First-principles data

Calculations on Ra2GdTaO6 (space group Fm-3m, cubic) with DFT-r2SCAN yield a magnetization M of 0.70 Bohr magnetons per atom. Calculations on KAg3F6 (space group Cmmm, orthorhombic) with DFT-r2SCAN yield a magnetization M of 0.00 Bohr magnetons per atom. Calculations on Hf3Zr4Ti (space group Pmm2) with DFT-r2SCAN yield a magnetization M of 0.05 Bohr magnetons per atom. Calculations on NaSrCeBr6 (space group P-31c, trigonal) with r2SCAN+U yield a magnetization M of 0.11 Bohr magnetons per atom. Calculations on MnGa3 (space group Pnma, orthorhombic) with DFT-r2SCAN yield a magnetization M of 0.00 Bohr magnetons per atom. With DFT-r2SCAN, we obtain for Ni14PtZn (space group Amm2) a magnetization M of 0.61 Bohr magnetons per atom. With DFT-r2SCAN, we obtain for Ba2MnNbS6 (space group Fm-3m, cubic) a magnetization M of 0.00 Bohr magnetons per atom. Calculations on NiCoO3 (space group P-1, triclinic) with r2SCAN+U yield a magnetization M of 0.00 Bohr magnetons per atom. With r2SCAN+U+rVV10, we obtain for RbTlFe2Cl8 (space group C2/m) a magnetization M of 0.00 Bohr magnetons per atom. Calculations on NaGdGe2O6 (space group C2/c, monoclinic) with DFT-r2SCAN yield a magnetization M of 0.00 Bohr magnetons per atom. With r2SCAN+U, we obtain for clinopyroxene LiCrGe2O6 (space group P21/c, monoclinic) a magnetization M of 0.30 Bohr magnetons per atom. With DFT-r2SCAN, we obtain for CaZrCo4P4 (space group P4/mmm, tetragonal) a magnetization M of 0.30 Bohr magnetons per atom. Calculations on Ca3FeAlZr2SiO12 (space group I-42d, tetragonal) with r2SCAN+U yield a magnetization M of 0.00 Bohr magnetons per atom. Calculations on TaNiGe (space group P4/nmm, tetragonal) with DFT-r2SCAN yield a magnetization M of 0.00 Bohr magnetons per atom. With DFT-r2SCAN, we obtain for U2Ni2Sn (space group P4/mbm, tetragonal) a magnetization M of 0.00 Bohr magnetons per atom. With DFT-r2SCAN, we obtain for Rb2KAcF8 (space group I-4m2, tetragonal) a magnetization M of 0.17 Bohr magnetons per atom. With DFT-r2SCAN, we obtain for Y2Fe9Al8 (space group R-3m, rhombohedral) a magnetization M of 0.95 Bohr magnetons per atom. Calculations on V3CrIr6 (space group P21/m, monoclinic) with DFT-r2SCAN yield a magnetization M of 0.00 Bohr magnetons per atom. Calculations on KFeSe2 (space group C2/c, monoclinic) with r2SCAN+rVV10 yield a magnetization M of 0.00 Bohr magnetons per atom. Calculations on Mn3Fe2 (space group P4132) with DFT-r2SCAN yield a magnetization M of 1.51 Bohr magnetons per atom. Calculations on Ti3WMn2 (space group P4/mmm, tetragonal) with DFT-r2SCAN yield a magnetization M of 0.00 Bohr magnetons per atom. Calculations on Zr2NiPt9 (space group P4/mmm, tetragonal) with DFT-r2SCAN yield a magnetization M of 0.00 Bohr magnetons per atom. With DFT-r2SCAN, we obtain for La2Rh4GaSb3 (space group P-4m2, tetragonal) a magnetization M of 0.07 Bohr magnetons per atom. In experiments on LiZn0.5Mn1.5O4 (alloy, spinel), the saturation moment per atom is 0.606 μB (4.2 K). Calculations on Li2ZnMn3O8 (space group P213) with r2SCAN+U yield a magnetization M of 0.64 Bohr magnetons per atom. Calculations on Ca5Pd2Si (space group I4/mcm, tetragonal) with DFT-r2SCAN yield a magnetization M of 0.07 Bohr magnetons per atom. Calculations on MnRu5 (space group P-62m) with DFT-r2SCAN yield a magnetization M of 0.00 Bohr magnetons per atom. With DFT-r2SCAN, we obtain for Zr2CoGe2 (space group C2/m, monoclinic) a magnetization M of 0.00 Bohr magnetons per atom. With DFT-r2SCAN, we obtain for Ca2LaRuO6 (space group Pc) a magnetization M of 0.00 Bohr magnetons per atom. Calculations on Cs4TlMn3Br12 (space group Im-3m, cubic) with r2SCAN+U+rVV10 yield a magnetization M of 0.00 Bohr magnetons per atom. Calculations on Ba3TiNb2O9 (space group P-3m1, trigonal) with r2SCAN+U yield a magnetization M of 0.00 Bohr magnetons per atom. Calculations on Li2CrVSe4 (space group P2/m, monoclinic) with DFT-r2SCAN yield a magnetization M of 0.62 Bohr magnetons per atom. With r2SCAN+rVV10, we obtain for FrEuCl3 (space group P4/mbm, tetragonal) a magnetization M of 1.40 Bohr magnetons per atom.